First-principles data

- La5Nb2O12 [C2/m]: BEEF-vdW atomic volume 16 A^3/atom
- palladium tetrachloride [I4$_1$md]: r2SCAN+SOC electronic density of states near the Fermi level (within about 0.2 eV) 0.670 states/eV per atom
- ZrTi$_5$ [Cmmm]: SevenNet-0 (machine-learned potential) (remark: doubtful: it relaxed to a cell whose proportions differ from the given one's by over 8%) E$_{form}$ 0.0 eV per atom
- CdC$_2$N$_2$Se$_2$ [C2/c]: HSE calculated smallest valence-to-conduction band gap at the same k-point 3.457 eV
- Ga$_3$AlN$_3$As [P3m1]: GGA-PBEsol lowest zone-center optical phonon frequency (negative if imaginary) 59.70 cm^-1
- YTa3Al8 [R3m]: MACE-MPA-0 (machine-learned potential) atomic volume 17 A^3/atom
- CoNiAg [I4mm]: MACE-MPA-0 (machine-learned potential) (remark: without LO-TO splitting) ω$_{max}$(Γ) 222 cm^-1
- NiCoGe$_2$Si$_2$ [R3m]: GGA-PBEsol (remark: without LO-TO splitting) ω$_{max}$(Γ) 362 cm^-1
- Zn$_5$S$_4$Se [R3m]: r²SCAN atomic volume 20 A^3/atom
- Co$_2$NiAl [P4/mmm], uniaxial [110] strain of -3%: LDA net magnetic moment μ 0.6 μB/atom
- Pb$_3$Sn$_3$S$_2$Se$_4$ [P-3m1], +2.25% [1-100] uniaxial strain, lateral dimensions fixed: SG4 lowest zone-center optical phonon frequency (negative if imaginary) 29.01 cm^-1
- Sr$_2$N$_2$F [C2/c]: PET-MAD-S 1.6 (machine-learned potential) E$_{form}$ -1.7 eV per atom
- zinc-blende indium bismuthide: GGA-PBEsol compression modulus 36 GPa
- W$_3$S$_8$O [Cmmm], under 6 GPa pressure: GGA-PBEsol lowest zone-center optical phonon frequency (negative if imaginary) -414.9 cm^-1
- ZrSn$_3$S$_7$Se [P3m1]: r2SCAN+rVV10+SOC atomic volume 23 A^3/atom
- Ti2PtNiSi2 [Pmn21]: GGA-PBEsol (remark: without LO-TO splitting) ω$_{max}$(Γ) 448 cm^-1